Task: estimate the DD-r2SCAN result for the carbon–chlorine complex (C_Si–Cl_C) in 4H-SiC (on the hexagonal site of C and the quasi-cubic site of Si, magnetic moment 0 μB at charge +3 and 1 μB at charge +2, metastable configuration at charge +2) (remark: such values missed their lab check).
Answer: ΔE_rel at q = +3, initial geometry q = +2 0.41 eV, Huang–Rhys factor in charge state +3, starting from the geometry of charge state +2 4.9, energy of the effective phonon mode at charge +3, 1D configuration coordinate for the +3/+2 transition 77 meV, ΔE_rel at q = +2, initial geometry q = +3 0.38 eV, Huang–Rhys factor in charge state +2, starting from the geometry of charge state +3 4.7 and energy of the effective phonon mode at charge +2, 1D configuration coordinate for the +3/+2 transition 73 meV